Simulation summary

Calculations on SnSi4C5 [I-4, no. 82] with AM05 (remark: doubtful: it includes the strain energy of another functional's geometry) yield a heat of formation of -0.02 eV/atom. With DFT (PBEsol), we obtain for BaWO4 [I41/amd] a mean atomic volume of 19.0 Å³/atom. With DFT-LDA, we obtain for Tl4Ga4S3Se5 [P3m1, no. 156] (biaxial ε∥ = +2%, (0001) plane) an energy difference ΔE with respect to the unstrained lattice of 5.145 meV atom⁻¹ and an avg. in-plane stress (+ = tension) of 1.582 GPa. With DFT (PBE), we obtain for Y3Al2 [P42/mnm, no. 136] (uniaxially strained by +1.2% along [001]) an average DOS within approximately ±0.4 eV of the Fermi level of 1.187 states/eV per atom, an energy difference ΔE with respect to the unstrained lattice of 0.694 meV atom⁻¹ and an axial stress under uniaxial loading (tensile positive) of 0.789 GPa. Calculations on Ta3W2C5 [C2/m] (on the lattice of Ta3Nb2C5) with r2SCAN meta-GGA yield an average DOS within approximately ±0.2 eV of the Fermi level of 0.355 states/eV per atom. Calculations on BaAl2ZrS6 [I-42m] with DFT (PBE) yield a mh* (harmonic average over directions) of 0.385 m0. With PBE+U, we obtain for Ba3LaCrO6 [R-3c] a net spin moment of 0.27 μB per atom. Calculations on InGa5As6 [Pmm2, no. 25] (shear strain of +4.5% between the [001] and [100] directions) with DFT-LDA (remark: doubtful: the gap is so narrow that the bands may be crossed or inverted) yield a theoretical band-gap energy of 0.07 eV. Calculations on PdAgCuIn [P3m1, no. 156] with RPBE (remark: doubtful) yield an average vF of 7.844 10⁵ m/s. Calculations on MgNiO2 [C2/m] with HSEsol (remark: not the ground state) yield a theoretical band-gap energy of 4.67 eV. Calculations on Tb5Co2C6 [R-3m, no. 166] with DFT (PBE) yield a mean atomic volume of 16.1 Å³/atom. Calculations on SnSi2 [I4/mmm, no. 139] with DFT (PBEsol) yield an average DOS within approximately ±0.2 eV of the Fermi level of 0.468 states/eV per atom and an average vF of 11.92 10⁵ m/s. With PW91, we obtain for HfTiRuN3 [P3m1, no. 156] a heat of formation of -1.00 eV/atom. With r2SCAN meta-GGA, we obtain for HfSnO4 [Pmma, no. 51] (biaxial ε∥ = -4.5%, (100) plane) a CBM effective mass of 0.74 m0. With LAK, we obtain for Na3LiZn2S4 [Imm2, no. 44] (remark: doubtful) a mh* (harmonic average over directions) of 1.241 m0. With SevenNet-l3i5 (machine-learned potential), we obtain for AlGaP2 [P4/mmm, no. 123] a B0 of 93 GPa.